First-principles data

monoclinic CsZnI3 (0 0 1) surface (space group C2/m, no. 12), 12.3 Å film | HSEsol | electron affinity χ: 2.1 eV
trigonal InAl3P2Sb2 (11-20) surface (space group P3m1, no. 156), 6.3 Å film | PBEsol | electron affinity χ: 4.6 eV
rhombohedral Mg2Pb2SnS5 (11-20) surface (space group R-3m, no. 166), 7.9 Å film | TASK | electron affinity χ: 2.4 eV
PbI2, point defect Sn(Pb) in a sheet, 1 in 12 | HISS | electron affinity χ: 3.8 eV
GeS, point defect V(S)^0 in a sheet, 32-atom cell | PBEsol (remark: doubtful) | electron affinity χ: 4.5 eV
rhombohedral In4PSb3 (11-20) surface (space group R3m, no. 160), 6.7 Å film | PBEsol | electron affinity χ: 4.5 eV
rhombohedral FrKCl2 (11-20) surface (space group R-3m, no. 166), 4.7 Å film | r2SCAN | electron affinity χ: 0.9 eV
GeO (space group Pca21), sheet, 2 layers | HSEsol | electron affinity χ: 2.7 eV
orthorhombic Si2CSn (1 0 0) surface (space group Fmm2, no. 42), 16.5 Å film | LDA | electron affinity χ: 4.3 eV
tetragonal Cs2MgSnTe4 (1 0 0) surface (space group I-42m, no. 121), 9.0 Å film | HSE06 | electron affinity χ: 3.5 eV
tetragonal PbO2 (1 0 0) surface (space group I4/m, no. 87), 11.2 Å film | PBEsol | electron affinity χ: 7.1 eV
orthorhombic KCO2H (1 0 0) surface (space group Cmcm, no. 63), 11.7 Å film | SCAN | electron affinity χ: 2.4 eV
trigonal CdZn2STe2 (11-20) surface (space group P3m1, no. 156), 4.2 Å film | HSE12 | electron affinity χ: 2.9 eV
orthorhombic BaZrF6 (1 1 0) surface (space group Cmme, no. 67), 15.8 Å film | BEEF-vdW | electron affinity χ: 2.3 eV
half-Heusler TiRhSb (1 1 0) surface (space group F-43m, no. 216), 4.3 Å film | r²SCAN+D3(BJ)-ATM | electron affinity χ: 4.0 eV
monoclinic Pb3SnS4 (0 1 0) surface (space group C2/m, no. 12), 8.3 Å film | PBEsol | electron affinity χ: 3.4 eV
CaCl2, (101)-cut slab, about 14 Å thick | optB88-vdW | electron affinity χ: 2.2 eV
cubic SnO2 (0 0 1) surface (space group Fd-3m, no. 227), 11.2 Å film | LAK | electron affinity χ: 4.9 eV; vs observed: SnO2 (P42/mnm): electron affinity = 4.8 eV
rhombohedral KTaO3 (11-20) surface (space group R-3, no. 148), 10.9 Å film | MS0 | electron affinity χ: 1.7 eV
MgCu2In2S5 (space group Cm), (010) surface, 3.9 Å film | PBEsol | electron affinity χ: 4.1 eV
monoclinic FeBi2F8 (0 1 0) surface (space group C2/m, no. 12), 11.0 Å film | HSE06 | electron affinity χ: 2.8 eV
trigonal InAlBP3 (11-20) surface (space group P3m1, no. 156), 5.6 Å film | HSE06 | electron affinity χ: 4.1 eV
VNbO4 (space group P-421m), (100) surface, 4.7 Å film | vdW-DF | electron affinity χ: 5.2 eV
monoclinic Li2CaBr4 (1 1 0) surface (space group C2/m, no. 12), 12.1 Å film | r2SCAN | electron affinity χ: 2.1 eV